DFT results

r2SCAN+rVV10 predicts that RuO4 adsorbed on a full inhibitor layer of butanal (bound by butanal → C4H7O* + ½ H2; 5.6 per nm²), less one molecule per cell, on bare TiN(100) slab (1.78 nm² cell) has a closest approach of the molecule's O to any surface Ti atom of 1.77 Å, a Ru height of the precursor above the pristine layer's top heavy atom of -2.7 Å and a Bader net charge of the adsorbate of -1.28 e.